Simulation summary

PBE+D3(BJ) predicts that Sc_V in VMoS4 (space group P-6m2, #187) (substitution level 1/4) has a lattice constant a of 3.184 Å, a lattice constant c of 11.83 Å, a mean distance from the doped site to its 6 nearest neighbours of 2.477 Å and a change in volume per atom of 2.688 %.

PW91 gives V2PbBaSe6 (space group P-6m2, #187) a net magnetic moment of 0.15 μB/atom.